First-principles data

r²SCAN predicts that Na5InO4 in Cc has an energy of formation of -1.53 eV/atom. r²SCAN predicts that Sr2CdN2 in I4/mmm has an energy of formation of -0.54 eV/atom. r²SCAN predicts that suredaite (PbSnS3) has an energy of formation of -0.57 eV/atom. r²SCAN predicts that lithium thioindate in P-4m2 has an energy of formation of -1.13 eV/atom.